FePdNi3 (P-1) | PBEsol+DMFT | theoretical electronic band gap 0.00 eV
In2Ga2P3As (Cm, #8), Cd atom occupying an In lattice site (Cd_In) (next to 4 P), site fraction 1/8 | vdW-DF (remark: doubtful: it includes the strain energy of another functional's geometry) | energy of substitution 0.65 eV
Cs2CaF4(001) surface (I4/mmm, #139), 7.4 Å thick film | GGA-PBEsol | ionization potential 6.05 eV
Mg2HgZnSe4 (I-42m, #121) | GW (G0W0@r2SCAN) | theoretical widest band gap in the vicinity of the Fermi level 2.157 eV | theoretical HOMO-LUMO gap 2.157 eV
PdAg5(100) surface (Cmmm, #65), 6.1 Å thick film | HSE | electron work function 4.16 eV
IrB2 (Pmmn), (100) surface, 6.3 Å film | PET-OMat-S (machine-learned potential) | surface energy 1.62 J m-2
HfZr4Ti2N7 (R3m, #160), C atom occupying a N lattice site (C_N) (site 2 of 7), x_C = 4.76% | r2SCAN+SOC | D(E) averaged from about 0.4 eV below to about 0.4 eV above EF 0.348 states/eV per atom
HfTiTa2Ge2(100) surface (I4mm, #107), 7.6 Å thick film | r2SCAN+SOC | D(E) averaged from about 0.2 eV below to about 0.2 eV above EF 0.991 states/eV per atom